First-principles data

## Nd2GeO4 (C2/m)
r2SCAN results
shear modulus μ: 52 GPa
Young modulus: 136 GPa

## Ba5BeB2N6 (P4/mmm, #123)
r2SCAN+rVV10 results
shear modulus μ: 33 GPa
Young modulus: 85 GPa

## La3Pd4H12 (Im-3m, #229)
r2SCAN results
shear modulus μ: 32 GPa
Young modulus: 86 GPa

## Cu4Ga3AlTe8 (P-4, #81)
r2SCAN+rVV10 results
shear modulus μ: 28 GPa
Young modulus: 72 GPa